crystal & symmetry & system & theory & remark & surface energy [J/m²] \\
\hline
NbCoPb & F-43m & (331) face, non-spin-polarized & r²SCAN & may be polar & 2.07 \\
PbSn2GeTe4 & R3m & (01-15) face & r2SCAN+rVV10 & - & 0.39 \\
Ti3InO & Cmcm & (001) face & r²SCAN & - & 1.68 \\
BaAg9 & C2/m & (100) surface & GGA-PBEsol & - & 0.71 \\
Nb7N8 & Fm-3m & (100) face & r²SCAN & - & 1.26 \\
V3CAs & Cmcm & (130) face & r²SCAN & - & 1.35 \\
AgGe2P3 & Cmc2_1 & (311) face & r²SCAN & may be polar & 0.57 \\
Mg4Al11Ge4BN20 & P1 & (101) face & r²SCAN & - & 2.00 \\